At the SCAN level, MgSc2Ru (space group P4/mmm) shows an enthalpy of formation of -0.48 eV atom⁻¹.

According to optB88-vdW, WO2 (space group R3m) has a frequency of the lowest Γ-point optical mode (negative values denote imaginary frequencies) of 485.1 cm⁻¹.